AlCu3TiSc (R3m)
functional: r²SCAN
magnetic moment: 0.00 μB per atom

ordered Ta3In0.5Ga0.5 (Pm-3)
functional: r²SCAN
magnetic moment: 0.00 μB per atom

RhTiGe (P-62m)
functional: r²SCAN
magnetic moment: 0.00 μB per atom

defect chalcopyrite Al2CdTe4
functional: HSE06
magnetic moment: 0.00 μB per atom

GdLiNa2Br6 (R3)
functional: r2SCAN+rVV10
remark: the magnetic order is undecided
magnetic moment: 0.70 μB per atom

lithium hexafluoroantimonate(V) (LiSbF6) (R-3)
functional: PBE
magnetic moment: 0.00 μB per atom

TlPdLi2 (F-43m)
functional: PBE
magnetic moment: 0.00 μB per atom

ZnBa2F6 (I4/mmm)
functional: PBE
magnetic moment: 0.00 μB per atom

HfTaTe (P4/nmm)
functional: r2SCAN+rVV10
magnetic moment: 0.00 μB per atom

Pb2CuCa6P (P21/c)
functional: PBE
magnetic moment: 0.00 μB per atom

CoRbS2 (I-4m2)
functional: r²SCAN
magnetic moment: 0.00 μB per atom

nickel rhodite (NiRh2O4) (Imma)
functional: r2SCAN+U
magnetic moment: 0.00 μB per atom

AlBiF6 (P4122)
functional: PBE0
magnetic moment: 0.00 μB per atom

NiS2 (C2/m)
functional: PBE
magnetic moment: 0.00 μB per atom

SnBa2 (Pnma)
functional: r2SCAN+rVV10
magnetic moment: 0.00 μB per atom

MoTi3B2 (Amm2)
functional: r²SCAN
magnetic moment: 0.10 μB per atom

Cu3Na2KTe3 (P4/nmm)
functional: r2SCAN+rVV10
magnetic moment: 0.00 μB per atom

Mn3VPN5 (P21)
functional: r²SCAN
magnetic moment: 0.00 μB per atom

InPt4TiSi (P4/mmm)
functional: r²SCAN
magnetic moment: 0.00 μB per atom

Ti5SiSb2 (I4/mcm)
functional: r²SCAN
magnetic moment: 0.00 μB per atom

RbRu2O6 (Fd-3m)
functional: r²SCAN
magnetic moment: 0.00 μB per atom

CrNaF3 (P-1)
functional: PBE
magnetic moment: 0.80 μB per atom

silicon pyrophosphate (SiP2O7) (I-4)
functional: PBE
magnetic moment: 0.00 μB per atom

Pb2CaF6 (I4/mmm)
functional: r²SCAN
magnetic moment: 0.00 μB per atom